{"compound": "TlCu(SO4)(OH)", "space_group": "P21/m", "method": "r²SCAN+rVV10", "current spin polarization along the optimal direction [%]": 0.0, "maximum altermagnetic spin splitting [eV]": 0.00, "avg. altermagnetic splitting ΔE_avg [eV]": 0.000, "E(lowest non-altermagnetic order) − E(lowest altermagnetic order) [meV per magnetic atom]": -2.3}
{"compound": "orthorhombic ClF₅Ti₂", "space_group": "No. 38", "method": "r²SCAN+rVV10", "current spin polarization along the optimal direction [%]": 0.0, "maximum altermagnetic spin splitting [eV]": 0.00, "avg. altermagnetic splitting ΔE_avg [eV]": 0.000, "E(lowest non-altermagnetic order) − E(lowest altermagnetic order) [meV per magnetic atom]": -4.3}
{"compound": "hexagonal barium niobium sulfide BaNbS₃", "space_group": "No. 194", "method": "r²SCAN+rVV10", "current spin polarization along the optimal direction [%]": 0.0, "maximum altermagnetic spin splitting [eV]": 0.00, "avg. altermagnetic splitting ΔE_avg [eV]": 0.000}
{"compound": "tetragonal cobalt manganese molybdenum oxide CoMnMoO₆", "space_group": "No. 102", "method": "r²SCAN+rVV10", "current spin polarization along the optimal direction [%]": 0.0, "maximum altermagnetic spin splitting [eV]": 0.00, "avg. altermagnetic splitting ΔE_avg [eV]": 0.000, "E(lowest non-altermagnetic order) − E(lowest altermagnetic order) [meV per magnetic atom]": -15.1}